Calculated properties

alpha-CuInSe2 / r²SCAN / ΔE (α-NaFeO2 type − this phase) 176 meV per atom
chalcopyrite LiInTe2 / r²SCAN+rVV10 / ΔE (α-NaFeO2 type − this phase) 86 meV per atom